Computed values

We ran ωB97M-V//ωB97X-D3(BJ) on the gas-phase protolysis MoOCl3 + H2O2 → MoO(OOH)Cl2 + HCl (remark: this method missed its lab check on transition metals' reaction enthalpies) and found that its ΔHr(T = 298 K) is -19.4 kJ mol⁻¹, its Gibbs free energy of reaction at 100 °C and 1 bar is -7.2 kJ mol⁻¹, its Gibbs free energy of reaction at 200 °C and 1 bar is -4.5 kJ mol⁻¹, its Gibbs free energy of reaction at 300 °C and 1 bar is -2.0 kJ mol⁻¹ and its Gibbs free energy of reaction at 400 °C and 1 bar is 0.3 kJ mol⁻¹. We ran ωB97M-V//ωB97X-D3(BJ) on the homogeneous gas-phase protolytic reaction between B(CH3)3 and N2H4 producing B(CH3)2(NHNH2) and CH4 and found that its ΔHr(T = 298 K) is -137.0 kJ mol⁻¹, its Gibbs free energy of reaction at 100 °C and 1 bar is -128.8 kJ mol⁻¹, its Gibbs free energy of reaction at 200 °C and 1 bar is -127.1 kJ mol⁻¹, its Gibbs free energy of reaction at 300 °C and 1 bar is -125.4 kJ mol⁻¹ and its Gibbs free energy of reaction at 400 °C and 1 bar is -123.7 kJ mol⁻¹. When the vapor-phase conversion of WH2Br3 and AlH3 into WH3Br2 and AlH2Br by exchange of ligands is calculated with CCSD(T)//ωB97X-D3(BJ) (remark: not checked against measurements; strong spin-orbit coupling is left out), the ΔHr(T = 298 K) is -44.2 kJ mol⁻¹. We ran r2SCAN-D4//ωB97X-D3(BJ) on the vapor-phase conversion of PtHCl(CO)2 and SiH4 into PtH2(CO)2 and SiH3Cl by exchange of ligands (remark: not checked against measurements) and found that its ΔHr(T = 298 K) is -42.0 kJ mol⁻¹. We ran ωB97M-V//ωB97X-D3(BJ) on the gas-phase reaction Ru(C2H5)Cp(CO)2 + GeH4 → RuHCp(CO)2 + GeH3CH2CH3 (remark: not checked against measurements) and found that its ΔHr(T = 298 K) is -51.3 kJ mol⁻¹, its Gibbs free energy of reaction at 100 °C and 1 bar is -63.3 kJ mol⁻¹, its Gibbs free energy of reaction at 200 °C and 1 bar is -66.7 kJ mol⁻¹, its Gibbs free energy of reaction at 300 °C and 1 bar is -70.2 kJ mol⁻¹ and its Gibbs free energy of reaction at 400 °C and 1 bar is -73.8 kJ mol⁻¹. When the homogeneous gas-phase protolytic reaction between WH(O)2Cl and H2 producing WH2(O)2 and HCl is calculated with PBE0-D3(BJ)//ωB97X-D3(BJ) (remark: the same calculation in ωB97M-V missed its lab check on transition metals' reaction enthalpies), the ΔHr(T = 298 K) is 140.8 kJ mol⁻¹. We ran r2SCAN-D4//ωB97X-D3(BJ) on the homogeneous gas-phase protolytic reaction between GaF3 and PH3 producing Ga(PH2)F2 and HF and found that its ΔHr(T = 298 K) is 9.9 kJ mol⁻¹. We ran PW6B95-D3(BJ)//ωB97X-D3(BJ) on the vapor-phase conversion of WH2Cl3 and SiH4 into WH3Cl2 and SiH3Cl by exchange of ligands (remark: not checked against measurements; a structure keeps a stray imaginary mode; strong spin-orbit coupling is left out) and found that its ΔHr(T = 298 K) is 22.9 kJ mol⁻¹. When the vapor-phase conversion of TiHF3 and AlH3 into TiH2F2 and AlH2F by exchange of ligands is calculated with ωB97M-V//ωB97X-D3(BJ) (remark: not checked against measurements), the ΔHr(T = 298 K) is 24.9 kJ mol⁻¹, the Gibbs free energy of reaction at 100 °C and 1 bar is 18.5 kJ mol⁻¹, the Gibbs free energy of reaction at 200 °C and 1 bar is 16.8 kJ mol⁻¹, the Gibbs free energy of reaction at 300 °C and 1 bar is 15.1 kJ mol⁻¹ and the Gibbs free energy of reaction at 400 °C and 1 bar is 13.3 kJ mol⁻¹. When the gas-phase silylation VOCl3 + SiH2Cl2 → VO(SiHCl2)Cl2 + HCl is calculated with ωB97M-V//ωB97X-D3(BJ) (remark: not checked against measurements; a species has a lower, rearranged form), the ΔHr(T = 298 K) is 88.3 kJ mol⁻¹, the Gibbs free energy of reaction at 100 °C and 1 bar is 90.1 kJ mol⁻¹, the Gibbs free energy of reaction at 200 °C and 1 bar is 91.6 kJ mol⁻¹, the Gibbs free energy of reaction at 300 °C and 1 bar is 93.2 kJ mol⁻¹ and the Gibbs free energy of reaction at 400 °C and 1 bar is 94.8 kJ mol⁻¹. We ran PW6B95-D3(BJ)//ωB97X-D3(BJ) on the homogeneous gas-phase protolytic reaction between SiH2I2 and H2O2 producing SiH2IOOH and HI and found that its ΔHr(T = 298 K) is -8.3 kJ mol⁻¹. When Pt(CH3)2(CO) + N2H4 → Pt(CH3)2(NH2)2(CO) (gas phase, oxidative addition) is calculated with PW6B95-D3(BJ)//ωB97X-D3(BJ) (remark: the same calculation in ωB97M-V missed its lab check on transition metals' reaction enthalpies), the ΔHr(T = 298 K) is -44.5 kJ mol⁻¹. When the gas-phase protolysis Rh(hfac)(CO)2 + CH3CH(CH3)OH → Rh(CH3CH(CH3)O)(CO)2 + Hhfac (Hhfac: hexafluoroacetylacetone (enol), hfac: hexafluoroacetylacetonate) is calculated with PBE0-D3(BJ)//ωB97X-D3(BJ) (remark: the same calculation in ωB97M-V missed its lab check on transition metals' reaction enthalpies), the ΔHr(T = 298 K) is 124.7 kJ mol⁻¹. We ran CCSD(T)//ωB97X-D3(BJ) on the homogeneous gas-phase protolytic reaction between BBrI2 and HI producing BI3 and HBr and found that its ΔHr(T = 298 K) is 10.7 kJ mol⁻¹. We ran PW6B95-D3(BJ)//ωB97X-D3(BJ) on the gas-phase abstraction Cu(P(CH3)3)Cp + Cl → Cu(P(CH2)(CH3)2)Cp + HCl (remark: the same calculation in ωB97M-V missed its lab check on transition metals' reaction enthalpies) and found that its ΔHr(T = 298 K) is -15.3 kJ mol⁻¹. When the homogeneous gas-phase protolytic reaction between TiH2Cl2 and H2 producing TiH3Cl and HCl is calculated with ωB97M-V//ωB97X-D3(BJ) (remark: this method missed its lab check on transition metals' reaction enthalpies), the ΔHr(T = 298 K) is 189.7 kJ mol⁻¹, the Gibbs free energy of reaction at 100 °C and 1 bar is 182.6 kJ mol⁻¹, the Gibbs free energy of reaction at 200 °C and 1 bar is 180.7 kJ mol⁻¹, the Gibbs free energy of reaction at 300 °C and 1 bar is 179.0 kJ mol⁻¹ and the Gibbs free energy of reaction at 400 °C and 1 bar is 177.3 kJ mol⁻¹.